{"formula": "HfO₂ on In₂O₃ (both amorphous)", "case": "In atom (bonded to 5 O at 2.08 to 2.31 Å and 1 S at 2.69 Å; bonded to the added S; 1.1 Å into the amorphous HfO2 from the interface) at an O vacancy with added S (charge +2; 2.6 Å into the amorphous HfO2 from the interface) in a stack", "xc": "HSE06 ΔSCF", "remark": "atoms' shifts narrowly missed their lab check; one small model of the interface; includes a wider rearrangement of the stack; includes this model's interface dipole", "core-level shift (CLS) of In 3d from its mean binding energy inside the pristine (defect-free) amorphous In₂O₃ [eV]": 0.09}
{"formula": "SiO₂ on InGaZnO₄ (both amorphous)", "case": "In atom (bonded to 4 O at 1.99 to 2.42 Å and 1 N at 2.17 Å; bonded to the added N; 0.5 Å into the amorphous SiO2 from the interface) at an O vacancy with added N (charge -1; at the interface) in a stack", "xc": "r²SCAN ΔSCF on HSE06 geometries", "remark": "atoms' shifts narrowly missed their lab check; one small model of the interface; includes a wider rearrangement of the stack", "In 3d CLS vs. the same atom with the defect absent [eV]": -0.04}
{"formula": "hafnium zirconate", "sg": "Pc, No. 7", "case": "Si-H pair (Si(Hf)–Hᵢ), polar orthorhombic phase, Hf and Zr in alternate (001) planes, charge 0, spin 1/2, about C1 symmetry, nucleus: Hf with 7 O at 2.09 to 2.28 Å, 3.17 Å from the atom with the most spin", "xc": "r²SCAN on HSE06 geometries", "remark": "this charge is never the stable one; the isotropic part lacks core polarization", "¹⁷⁷Hf isotropic hyperfine parameter a_iso [MHz]": 4.95, "axial part (A∥ − A_iso)/2 of the ¹⁷⁷Hf hyperfine tensor [MHz]": 0.50}
{"formula": "a-Zn₂SiO₄", "case": "reaction Si-O + NH3 → Si-NH2 + H-O of one molecule with one Si-O bond, averaged over 3 representative bonds", "xc": "r²SCAN on r²SCAN+rVV10 geometries", "remark": "barely checked against measurements; a learned potential made the glass; probably about 0.2 eV too low, to judge by coupled cluster on molecules; the search is unsure in glasses with a metal; at some sites the attacked bond doesn't fully break; at some sites a higher saddle may lie on the way", "energy of the activated complex relative to the free gas and the bare glass [eV]": 2.29}